Simulation summary

According to DFT (LDA), cesium sodium scandium chloride in P4/mmm, tetragonal (at 8 GPa) (remark: doubtful) has a harmonic average of the effective mass of holes over crystal directions of 1.605 mₑ. At the PET-MAD-S 1.6 (machine-learned potential) level, NbMoC2 in P4/mmm, tetragonal shows a K_0 of 263 GPa. At the MACE-MPA-0 (machine-learned potential) level, RhPtPb4 in Cmme, orthorhombic (remark: without LO-TO splitting) shows a highest-frequency Γ mode without LO–TO splitting of 113 cm-1. According to DFT-PBEsol, Y2ScAlO6 in P4/mmm, tetragonal has a volume per atom of 11.2 Å3/atom. According to DFT-PBEsol, theta-aluminium oxide (-1.2% uniaxial strain along [001]) has an energy difference ΔE with respect to the unstrained lattice of 1.304 meV per atom and a uniaxial normal stress (compression negative) of -3.480 GPa. At the DFT-PBE level, hafnium zirconate in Pmmn, orthorhombic shows a volume per atom of 11.4 Å3/atom. At the PET-OMat-S (machine-learned potential) level, Fe3PtCo2 in P4/mmm, tetragonal (remark: without LO-TO splitting) shows a highest-frequency Γ mode without LO–TO splitting of 260 cm-1. According to r2SCAN+rVV10, Ga5NP2As2 in R3m has a computed band gap of 0.00 eV. At the rev-vdW-DF2 level, Si6C5Ge in P3m1, trigonal (remark: doubtful: the average over energy may be far from the value at the Fermi level itself, and can even change the other way) shows an electronic density of states near the Fermi level (within about 0.4 eV) of 0.147 states/eV per atom. At the DFT-PBEsol level, Ta3Ge4Si2 in C222, orthorhombic (-2% uniaxial strain along [001]) shows an electronic density of states near the Fermi level (within about 0.2 eV) of 0.360 states/eV per atom, an energy difference ΔE with respect to the unstrained lattice of 8.562 meV per atom and a uniaxial normal stress (compression negative) of -9.056 GPa. At the SevenNet-0 (machine-learned potential) level, Hf3Zr2N5 in C2/m, monoclinic (-1.6% uniaxial strain along [001]) shows an energy difference ΔE with respect to the unstrained lattice of 3.001 meV per atom and a uniaxial normal stress (compression negative) of -5.067 GPa. At the DFT-PBEsol level, GeSiO4 in P21, monoclinic (-0.75% biaxial strain in the (001) plane) (remark: doubtful) shows an average distance from each atom to its closest neighbor of 1.678 Å, a min. Ge–1NN distance of 1.760 Å and a first-shell Ge bond distance (max.) of 1.772 Å.